Computed values

[r2SCAN ΔSCF on r2SCAN+rVV10 geometries] hydroxylated monoclinic HfO2(-111) surface (2.3 terminal OH/nm², 2.3 bridging OH/nm²), N atom (in C4H13HfN2O; bonded to 2 C and Hf, and to Hf of the surface; one of 2 alike) of the adsorbed product of the step O-Hf(NMe2)3* + H2O → O-Hf(NMe2)2(OH)* + HNMe2 (earlier: Hf(NMe2)4 binds at O-H and loses NMe2 as HNMe2), coverage 0.76 per nm² (remark: not checked against measurements; the product may have lower forms): core-level N 1s binding-energy shift (relative to N bonded to 2 C and Hf in gaseous Hf(NMe2)4) = 0.20 eV, initial-state part of the N 1s shift (relative to N bonded to 2 C and Hf in gaseous Hf(NMe2)4) = 1.20 eV, final-state (screening) part of the N 1s shift (relative to N bonded to 2 C and Hf in gaseous Hf(NMe2)4) = -1.00 eV
[r²SCAN] interface model 3 of SiO2 on Si(001), Si dangling bond (backed by three Si, a centre of the Pb family) near the interface, 0.9 Å into the Si from interface 1 (remark: one site in one model; shallow levels aren't counted): stable charge with the Fermi level at the VBM of Si = 0.00 e, stable charge with the Fermi level at the CBM of Si = -1 e
[r²SCAN] InGaZnO4 (amorphous), Ga atom (bonded to 4 O; 2.66 Å from the defect) at interstitial H (charge -1; as a hydroxyl; nearest metals Zn at 2.4 Å, Ga at 2.7 Å, In at 2.8 Å, In at 2.9 Å and Zn at 3.3 Å) (remark: such values missed their lab check; a learned potential made the glass; metals trap two of the electrons, and in HSE06 such forms are almost never as stable as charge +1; includes a lasting rearrangement of the glass): quadrupole coupling C_Q of ⁷¹Ga = 22.1 MHz, field-gradient asymmetry η = 0.76
[r²SCAN] amorphous multicomponent oxide with In, Ga and Zn cations in a mole ratio of 1:1:2, O atom (bonded to 1 In, 1 Ga and 2 Zn; 2.46 Å from the defect) at interstitial H (charge +1; as a hydroxyl; nearest metals Zn at 2.3 Å, In at 2.6 Å, In at 2.8 Å, Ga at 2.8 Å and Zn at 3.3 Å) (remark: not checked against measurements; a learned potential made the glass; without the cell's charged background, about 0.2 eV higher per unit of positive charge; with the core hole its sign may differ): initial-state O 1s binding-energy shift (relative to its element's mean in the defect-free film) = 0.37 eV, initial-state O 1s binding-energy shift (relative to the same atom without the defect) = 0.10 eV
[HSE06 ΔSCF on r2SCAN+rVV10 geometries] bare α-Al2O3(0001), Cl atom (bonded to Al of the surface) of reacted Si2Cl6 (split into Cl5Si2 (on Al and O) and Cl (on Al)), coverage 0.73 per nm² (remark: its lab check passed, but had no case like this; other products may be lower): core-level Cl 2p3/2 binding energy (from the vacuum level of the adsorbate-free surface, calibrated to one measured line) = 203.59 eV
[optB88-vdW//rev-vdW-DF2] reaction Mo(NH2)* → Mo* + NH2* on Mo/N-terminated β-Mo2N(001) (remark: the same calculation in rev-vdW-DF2 missed its lab check): activation barrier from the adsorbed reactant = 0.73 eV
[HSE06] Pca2₁ Hf0.5Zr0.5O2 with an uncompensated oxygen-vacancy concentration of 6.25% of the O sublattice, stress-free, one quasi-random Hf16Zr16O60 cell, single domain, axis 1 the long one and 3 along the polarization as counted from fluorite (remark: not checked against measurements): elastic constant C44 = 93 GPa, elastic constant C55 = 88 GPa, elastic constant C66 = 130 GPa
[PBEsol + Boltzmann transport with a constant relaxation time] cubic H2La, r2SCAN structure (remark: the same calculation in r2SCAN missed its lab check on Hall coefficients for a constant mean free path): ordinary weak-field Hall coefficient at 295 K (negative if electron-like) = -0.982 ×10⁻¹⁰ m³/C
[RPBE ΔSCF on r2SCAN+rVV10 geometries] Mo(110) (clean surface), surface Mo atom (bonded to H and 10 Mo, and to C of the adsorbate; level with the adsorbate-free surface's top heavy atom) beside intact adsorbed CoCp2, coverage 0.89 per nm² (remark: its lab check passed, but had no case like this; partly dissociated, with a bond stretched by over 18%): core-level Mo 3d5/2 binding energy (from the Fermi level, calibrated to one measured line) = 227.74 eV, core-level Mo 3d5/2 binding-energy shift (relative to the substrate's own line) = -0.16 eV
[transition-state theory on optB88-vdW//r2SCAN+rVV10] amorphous SiO2 surface with an OH density of 4.1 nm⁻², tricarbonyl(trimethylenemethane)ruthenium adsorbed on a full inhibitor layer of CF3COOH (bound by CF3COOH + OH* → C2O2F3* + H2O; 3.4 per nm²), 1.45 nm² cell, gas at 10 Pa (remark: not checked against measurements; one patch of a glass that a learned potential made; the slab has a lower form; with estimated vibrations): log10 of the equilibrium fractional coverage by the intact molecule, ignoring reactions (250 °C) = -7.0
[r2SCAN-D4//PBE0-D3(BJ)] the gas-phase reaction Sn(dmamp)2 + H2O → Sn(OH)(dmamp) + Hdmamp, dmamp: 1-dimethylamino-2-methyl-2-propoxo (remark: not checked against measurements; the saddle lies below the separated products; the barrier from the reactants' complex may be much higher): activation enthalpy at 298 K (one step, from separated reactants) = 24.9 kJ/mol
[TASK on r2SCAN+rVV10 geometries] ferroelectric o-phase (Pca21) Hf0.5Zr0.5O2 (001) layer between two grounded Mo (110) contacts, 8 cation planes thick, ordered alloy, bcc Mo strained to fit the film, abrupt single-domain model, polarization counted from cubic fluorite, with Nb in place of all the outermost cations and 1/2 O added for each outermost cation at its top interface, polarized toward the top interface (remark: not checked against measurements): shift of the top interface's electron barrier from the stoichiometric interface's = 0.29 eV
[PBEsol] Mo3Ir (Pm-3n), r2SCAN structure (remark: the lattice has imaginary phonons at 295 K in one or more functionals): mean Fermi velocity = 3.64 ×10⁵ m/s
[r2SCAN-D4/SMD//B3LYP-D4] aqueous cleavage of the Si-Cl bond of Si(OSiH3)2(OH)-Cl (a cluster model of SiO2 with leftover Cl) by water, 3 further explicit waters, in pure water, associative path (remark: this method missed its lab check; the change with temperature is unreliable): log10 of the Eyring rate per bond in s⁻¹ (80 °C, in pure water) = 5.3, log10 of the Eyring rate per bond in s⁻¹ (160 °C, in pure water) = 5.2
[CCSD(T)//ωB97X-D3(BJ)] reaction MoF2(OH)(g) → MoF(OH)(g) + F(g) (remark: not checked against measurements): bond dissociation energy at 0 K = 5.47 eV
[HSE06] alpha-CaF2, substitutional tungsten on the calcium site: zero phonon line (hole capture at charge +1) = 5.77 eV, relaxation energy (hole capture at charge +1) = 2.72 eV, mean phonon energy (hole capture at charge +1) = 38 meV, lower bound on the Huang Rhys factor (hole capture at charge +1) = 71.9, classical barrier to nonradiative capture (hole capture at charge +1) = 0.85 eV, emission peak if radiative (hole capture at charge +1) = 3.05 eV
[TASK on r2SCAN geometries] heavily doped SiGe (F-43m) with 0.926% substitution of Si by In ([In] = 2.2×10²⁰ cm⁻³), ordered alloy, periodic array of neutral dopants, at the undoped r2SCAN lattice, no spin-orbit coupling (remark: not checked against measurements): band velocity relative to the undoped band's (corrected for the array's band folding, at the Fermi surface) = 0.95, spectral weight kept by the unfolded band (at the Fermi surface) = 84 %, share of the band on In (at the Fermi surface) = 3.2 %, share of the band on the replaced atom before doping (at the Fermi surface) = 0.4 %
[LAK on r2SCAN geometries] amorphous In-Ga-Zn oxide (In:Ga:Zn = 3:1:2), O atom (bonded to 3 In and 1 Zn; 2.60 Å from the defect) at interstitial H (charge -1; as H on metal; nearest metals In at 1.7 Å, Zn at 2.4 Å, Zn at 2.4 Å, Zn at 2.5 Å and In at 2.8 Å) (remark: such values missed their lab check; a learned potential made the glass; usually not the lowest form at this charge): quadrupole coupling C_Q of ¹⁷O = -1.15 MHz
[ωB97M-V//ωB97X-D3(BJ)] gas-phase dissociation WMe5⁻ → WMe4⁻ + CH3 (remark: not checked against measurements): dissociation energy at 0 K = 2.58 eV
[harmonic transition-state theory on RPBE//rev-vdW-DF2] reaction MoI2* + H* → MoI* + HI* on Si-terminated tetragonal MoSi2(112) (remark: the saddle has no imaginary mode on a rigid slab): log10 of the forward rate constant in s⁻¹ (200 °C, per site at unit coverages) = -6.0, log10 of the forward rate constant in s⁻¹ (300 °C, per site at unit coverages) = -2.7, log10 of the forward rate constant in s⁻¹ (400 °C, per site at unit coverages) = -0.3, log10 of the backward rate constant in s⁻¹ (300 °C, per site at unit coverages) = 11.8
[scalar-relativistic r2SCAN] an isolated pair of neutral Ne and Rb atoms, lowest electronic state found, positive if the Rb end is positive: dipole moment (1.1 Å apart) = 0.33 D, dipole moment (1.2 Å apart) = 0.09 D, dipole moment (1.3 Å apart) = 0.00 D, dipole moment (1.4 Å apart) = -0.05 D, dipole moment (1.5 Å apart) = -0.14 D, dipole moment (1.6 Å apart) = -0.28 D
[PBE0-D3(BJ)] gas-phase reaction AlH2(NHMe) → AlH3 + HN=CH2: magnitude of the transition state's imaginary frequency = 380 cm-1, C-H distance in the transition state (breaking bond) = 1.992 Å, Al-N distance in the transition state (breaking bond) = 2.021 Å, Al-H distance in the transition state (forming bond) = 1.668 Å
[harmonic transition-state theory on optB88-vdW//rev-vdW-DF2] bond scission step SiCl3OCH(CH2N(CH3)2)(CH3)* → SiCl2OCH(CH2N(CH3)2)(CH3)* + Cl* on the Si termination of NiSi2(111) (remark: the same calculation in rev-vdW-DF2 missed its lab check on barriers): log10 of the forward rate constant in s⁻¹ (200 °C) = 6.6, log10 of the forward rate constant in s⁻¹ (300 °C) = 7.6, log10 of the forward rate constant in s⁻¹ (400 °C) = 8.2, log10 of the backward rate constant in s⁻¹ (300 °C, per site at unit coverages) = -0.6, log10 of the reaction probability per collision from the gas (300 °C) = -0.9
[rev-vdW-DF2//r2SCAN+rVV10] Si(111) with one Cl bonded to every outermost Si atom, etch step (*Si)3SiCl + Cl(g) → (*Si)2SiCl2 + *Si• (Cl• breaking the Si-Si back bond), 1.15 nm² cell (remark: r2SCAN+rVV10 missed its lab check on barriers; its electronic state is in doubt; semilocal DFT tends to lower or remove radicals' barriers; the etchant has already bound at the start; the saddle may be that of another motion; without the halogen atom's spin-orbit coupling): transition-state energy (relative to the separated reactants) = -0.51 eV